TlCu(CO3)(OH) [P63/m, #176]
functional: r2SCAN+rVV10 and HSE06
static dielectric constant ε0: 9.9

strontium yttrium silver selenide SrYAgSe3 [Cmcm, #63]
functional: r2SCAN and r2SCAN+rVV10
static dielectric constant ε0: 16.1

CdGa4As4S [R3m, #160]
functional: r²SCAN
static dielectric constant ε0: 12.9

Y2NCl3 [Pbcn, #60]
functional: r²SCAN
static dielectric constant ε0: 11.1